DFT results

[TASK] Ni4CuIn (F-43m), neutral In-on-Ni antisite, 24-atom cell (remark: not the ground state; doubtful): DOS within ~0.4 eV of EF = 0.852 states/eV per atom
[MN12-SX] B8 AlAs, Cu_{Al} defect, 8.33% Cu substitution: DOS within ~0.4 eV of EF = 0.265 states/eV per atom
[LDA] tetragonal GaZn₇Ca₂ (No. 115): DOS within ~0.4 eV of EF = 0.424 states/eV per atom
[r2SCAN] Ru2RhAl3 (P-3m1): DOS within ~0.4 eV of EF = 0.529 states/eV per atom
[PBEsol] orthorhombic InIr₄Sr₂Ge₃ (No. 21): DOS within ~0.4 eV of EF = 0.441 states/eV per atom
[PBEsol] orthorhombic Hf₂O (No. 58), Cl_{O} defect, 1 out of 8: DOS within ~0.4 eV of EF = 0.363 states/eV per atom
[rVV10] monoclinic Hf₄SSe₃Te₄ (No. 6), V_{Hf}⁰ defect (site 2 of 4), 24-atom host supercell (remark: doubtful: the cell, or its vacuum, may be too small for this result): DOS within ~0.4 eV of EF = 0.356 states/eV per atom
[r2SCAN] hexagonal Ag₂Mg₃Sr (No. 191), Agᵢ⁰ defect, 36-atom host supercell: DOS within ~0.4 eV of EF = 0.475 states/eV per atom
[r2SCAN] tetragonal ordered LaIn₀.₂Al₀.₈ (No. 123), Tl_{Al} defect (site 2 of 2), 1 out of 16: DOS within ~0.4 eV of EF = 0.485 states/eV per atom
[vdW-DF2] tetragonal Zn₄AgPd₅ (No. 123), Zn_{Pd}⁰ defect (13-fold site), 40-atom host supercell: DOS within ~0.4 eV of EF = 0.272 states/eV per atom
[r2SCAN] monoclinic Ta₃Si₅C₈ (No. 6), V_{Si}⁰ defect (site 4 of 5), 32-atom host supercell: DOS within ~0.4 eV of EF = 0.225 states/eV per atom
[mBEEF] tetragonal Cu₂YLa (No. 123): DOS within ~0.4 eV of EF = 0.717 states/eV per atom
[optB88-vdW] W3MoGeSi7 (Imm2), Nb substituting for W (next to 1 Ge and 9 Si), 1 in 9: DOS within ~0.4 eV of EF = 0.190 states/eV per atom
[HSE12] orthorhombic Mn₆B₂Si (No. 71): DOS within ~0.4 eV of EF = 0.400 states/eV per atom
[r2SCAN] tetragonal Ir₁₂VHf₃ (No. 123), Au_{Ir} defect (site 2 of 5), 1 out of 24: DOS within ~0.4 eV of EF = 0.576 states/eV per atom
[MN12-SX] hexagonal CaBSi (No. 187), C_{B} defect, 12.5% C substitution: DOS within ~0.4 eV of EF = 0.275 states/eV per atom
[HISS] orthorhombic Al₃Ga₄CuLa₂ (No. 21), Ni_{Al} defect (5-fold site), 1 out of 9: DOS within ~0.4 eV of EF = 0.224 states/eV per atom
[r²SCAN+D3(BJ)] La4Ti2Zn2BiAs3O4 (Fmm2): DOS within ~0.4 eV of EF = 0.494 states/eV per atom
[PBEsol] MnIr2Co (P4/mmm), Cr substituting for Mn, 1 in 8: DOS within ~0.4 eV of EF = 1.048 states/eV per atom, near-EF spin polarization = 39.91 %, total spin magnetic moment of the cell = 14.26 μB, maximum site-projected spin moment = 2.580 μB
[r2SCAN] Ba2Cu3BiO6 (P4/mmm): DOS within ~0.4 eV of EF = 0.411 states/eV per atom
[HSE06] tetragonal RuMn₂Nb₃ (No. 123): DOS within ~0.4 eV of EF = 0.401 states/eV per atom
[r2SCAN] tetragonal GaCu₂Mn (No. 123), Mn_{Cu}⁰ defect, 32-atom host supercell: DOS within ~0.4 eV of EF = 0.391 states/eV per atom, near-EF spin polarization = -7.06 %, total spin magnetic moment of the cell = 4.122 μB, maximum site-projected spin moment = 3.774 μB
[r2SCAN] hexagonal Mo₂TaCN₂ (No. 187): DOS within ~0.4 eV of EF = 0.302 states/eV per atom
[r2SCAN] monoclinic NbRb₂Br₂I₄ (No. 12), Te_{I} defect (3-fold site), 1 out of 16: DOS within ~0.4 eV of EF = 0.643 states/eV per atom
[PBEsol] cubic GaCr₄W (No. 216), Sb_{Cr} defect, 1 out of 16: DOS within ~0.4 eV of EF = 0.700 states/eV per atom
[LDA] PdAg15 (P-6m2), neutral Pd interstitial, 32-atom cell: DOS within ~0.4 eV of EF = 0.294 states/eV per atom
[HLE17] tetragonal Nb₃Ta₂Zr (No. 123): DOS within ~0.4 eV of EF = 1.520 states/eV per atom
[MS-B86bl] tetragonal ZrHf₂Mg₂ (No. 139), V_{Zr}⁰ defect, 25-atom host supercell: DOS within ~0.4 eV of EF = 0.842 states/eV per atom
[rev-vdW-DF2] trigonal Re₂CoO₈ (No. 164): DOS within ~0.4 eV of EF = 0.318 states/eV per atom, near-EF spin polarization = -99.17 %, maximum site-projected spin moment = 2.558 μB
[optB86b-vdW] tetragonal CuNb₄Si (No. 124), Au_{Cu} defect, 1 out of 4: DOS within ~0.4 eV of EF = 0.896 states/eV per atom
[r2SCAN] triclinic Cu₂AgO₄ (No. 2), Cd_{Cu} defect (site 1 of 2), 25% Cd substitution: DOS within ~0.4 eV of EF = 0.324 states/eV per atom
[PBEsol] hexagonal PtSr₃ (No. 182) (remark: doubtful: the average over energy may be far from the value at the Fermi level itself, and can even change the other way): DOS within ~0.4 eV of EF = 0.613 states/eV per atom